[one-shot HSE06 on r2SCAN+rVV10 orbitals and geometries] a free-standing (100) film of 8 cation layers cut from tetragonal (P42/nmc) ZrO2, indexed on a 3.6 × 3.6 × 5.2 Å cell, in-plane lattice relaxed, with areas as cut, bare (remark: not checked against measurements; the film left that phase as it relaxed, and what it became depends on the search; the k-mesh can miss a band edge): E_vac − E_VBM averaged over both surfaces = 7.61 eV, depth of the conduction band minimum below the vacuum level, averaged over both faces = 2.02 eV, theoretical VBM–CBM gap (counting any surface states) = 5.59 eV
[r2SCAN+rVV10] m-HfO2 (011) slab in vacuum (P21/c, 8 cation layers), in-plane lattice constants optimized, areas taken before relaxation, unpassivated (remark: the same calculation in HSE06 missed its lab check; the k-mesh can miss a band edge): mean bulk-based ionization potential (IP) of the top and bottom surfaces = 6.45 eV